PET-OMAD-S (machine-learned potential) gives Ni3S2 in R32 (uniaxially strained by -2.4% along [11-20], zero transverse strain) a strain-induced change in total energy of 5.720 meV per atom and an axial stress under uniaxial loading (tensile positive) of -6.176 GPa. GFN1-xTB (tight binding) predicts that HfTi3O8 in C222 (+4.5% biaxial strain in the (010) plane) has a strain-induced change in total energy of 24.64 meV per atom and an average in-plane stress (tensile positive) of 7.919 GPa. PET-MAD-S 1.6 (machine-learned potential) gives Ti2CO2 in I-4m2 (+3% uniaxial strain along [100]) a strain-induced change in total energy of 5.795 meV per atom and an axial stress under uniaxial loading (tensile positive) of 4.700 GPa. DFT-PBE predicts that ordered In0.5Ga1.5O3 in Cm (-3% (010) biaxial strain) has a strain-induced change in total energy of 19.00 meV per atom and an average in-plane stress (tensile positive) of -8.717 GPa. PET-OMat-S (machine-learned potential) predicts that Cu6FeGeS8 in F-43m (-1.6% biaxial strain in the (001) plane) has a strain-induced change in total energy of 2.090 meV per atom and an average in-plane stress (tensile positive) of -1.136 GPa. PET-OMAD-S (machine-learned potential) gives a sheet of PbZrBr6 (-3% biaxial strain in its plane) a strain-induced change in total energy of 4.851 meV per atom and a mean in-plane 2D stress (positive = tensile) of -0.478 N/m. DFT-PBE predicts that WMoN2 in P-3m1 (+2% biaxial strain in the (0001) plane) (remark: doubtful) has a strain-induced change in total energy of 15.80 meV per atom. SevenNet-l3i5 (machine-learned potential) predicts that InAl3As4 in R3m (-0.8% biaxial strain in the (0001) plane) has a strain-induced change in total energy of 1.213 meV per atom and an average in-plane stress (tensile positive) of -0.970 GPa. PET-OMat-S+D3(BJ) (machine-learned potential) predicts that Cs2HfCl6 in Fm-3m (+1.5% biaxial strain in the (110) plane) has a strain-induced change in total energy of 0.932 meV per atom and an average in-plane stress (tensile positive) of 0.295 GPa. SevenNet-0+D3(BJ) (machine-learned potential) predicts that ordered AuCl0.5Br0.5 in I41md (-3.6% (001) biaxial strain) has a strain-induced change in total energy of 5.984 meV per atom and an average in-plane stress (tensile positive) of -0.909 GPa. PET-OMAD-S (machine-learned potential) predicts that Al3ScC3 in P63/mmc (+1.5% (0001) biaxial strain) has a strain-induced change in total energy of 6.811 meV per atom and an average in-plane stress (tensile positive) of 6.115 GPa. PET-MAD-S 1.6 (machine-learned potential) predicts that SrPdO2 in P4/mmm (+2% biaxial strain in the (100) plane) has a strain-induced change in total energy of 8.116 meV per atom and an average in-plane stress (tensile positive) of 4.341 GPa. SevenNet-0+D3(BJ) (machine-learned potential) gives VTi2HfO8 in Cm (+3% (001) biaxial strain) a strain-induced change in total energy of 18.41 meV per atom and an average in-plane stress (tensile positive) of 7.494 GPa. DFT-PBEsol gives ordered Sr5Ge1.5Si1.5 in F222 (+3% (100) biaxial strain) a strain-induced change in total energy of 12.32 meV per atom and an average in-plane stress (tensile positive) of 2.013 GPa. GFN1-xTB (tight binding) predicts that rock-salt TiN in Fm-3m (+1% biaxial strain in the (110) plane) has a strain-induced change in total energy of 2.594 meV per atom and an average in-plane stress (tensile positive) of 3.815 GPa. DFT (LDA) gives ZrSi5N8 in I-4 ((001) biaxial strain, ε_∥ = +1.5%, ε_⊥ = 0) (remark: doubtful) a strain-induced change in total energy of 7.675 meV per atom. MACE-MPA-0 (machine-learned potential) predicts that rutile HfO2 (+3.6% (001) biaxial strain) has a strain-induced change in total energy of 33.57 meV per atom and an average in-plane stress (tensile positive) of 11.18 GPa. PET-OMAD-S (machine-learned potential) predicts that β-V2H in C2/m (+3% (001) biaxial strain) has a strain-induced change in total energy of 11.97 meV per atom and an average in-plane stress (tensile positive) of 6.954 GPa. DFT-PBEsol gives a two-dimensional structure of WTe2 (biaxial strain ε_∥ = +0.8%) a strain-induced change in total energy of 1.439 meV per atom and a mean in-plane 2D stress (positive = tensile) of 0.858 N/m. DFT-PBE predicts that 3R-CuLaO2 (+1.5% (0001) biaxial strain) has a strain-induced change in total energy of 4.111 meV per atom and an average in-plane stress (tensile positive) of 2.345 GPa. DFT (LDA) gives Zn2SSe in P-4m2 (+2% biaxial strain in the (001) plane, other dimensions held) a strain-induced change in total energy of 7.254 meV per atom and an average in-plane stress (tensile positive) of 3.181 GPa. SevenNet-0 (machine-learned potential) gives rhombohedral FeBiO3 (-0.75% (0001) biaxial strain) a strain-induced change in total energy of 0.915 meV per atom and an average in-plane stress (tensile positive) of -1.532 GPa. SevenNet-l3i5 (machine-learned potential) predicts that Cu5AgPt2 in Cmmm (+1.5% (010) biaxial strain) has a strain-induced change in total energy of 2.927 meV per atom and an average in-plane stress (tensile positive) of 2.197 GPa. rigid-ion Morse (force field) gives GeSi2O6 in C2 (+1.2% (001) biaxial strain) a strain-induced change in total energy of 0.908 meV per atom and an average in-plane stress (tensile positive) of 0.890 GPa. r2SCAN+SOC predicts that tetragonal BaTiO3 in P4mm (+1% biaxial strain in the (100) plane) has a strain-induced change in total energy of 1.738 meV per atom and an average in-plane stress (tensile positive) of 2.087 GPa. rev-vdW-DF2 gives Mo3WSe4Te4 in Pm ((001) biaxial strain, ε_∥ = +2.25%, ε_⊥ = 0) a strain-induced change in total energy of 12.34 meV per atom and an average in-plane stress (tensile positive) of 3.760 GPa. DFT (r2SCAN) predicts that chalcopyrite CuGaS2 in I-42d (-1.2% biaxial strain in the (100) plane) has a strain-induced change in total energy of 1.860 meV per atom and an average in-plane stress (tensile positive) of -1.312 GPa. DFT-PBEsol gives HgCd5Se3Te3 in Cm (under uniaxial strain of -0.5% in the [100] direction) a strain-induced change in total energy of 0.107 meV per atom and an axial stress under uniaxial loading (tensile positive) of -0.169 GPa. PET-MAD-S 1.6 (machine-learned potential) predicts that MgCu2TiO4 in C2/m (+1% biaxial strain in the (100) plane) has a strain-induced change in total energy of 1.585 meV per atom and an average in-plane stress (tensile positive) of 2.222 GPa. DFT (LDA) predicts that K3As in Fm-3m (+1% biaxial strain in the (110) plane) has a strain-induced change in total energy of 0.754 meV per atom and an average in-plane stress (tensile positive) of 0.407 GPa. rigid-ion Morse (force field) predicts that TiSiO4 in Cmmm (+0.8% (010) biaxial strain) has a strain-induced change in total energy of 2.401 meV per atom and an average in-plane stress (tensile positive) of 5.056 GPa. MACE-MPA-0+D3(BJ) (machine-learned potential) predicts that ordered MnSe0.5Te0.5 in C222 (under uniaxial strain of -2% in the [001] direction) (remark: doubtful) has a strain-induced change in total energy of 0.958 meV per atom and an axial stress under uniaxial loading (tensile positive) of -0.541 GPa.